formula & space group & functional & remark & top zone-centre optical mode [cm-1] \\
\hline
Cd2Hg3Zn3Se8 & P3m1 & PET-MAD-S 1.6 (machine-learned potential) & without LO-TO splitting & 228 \\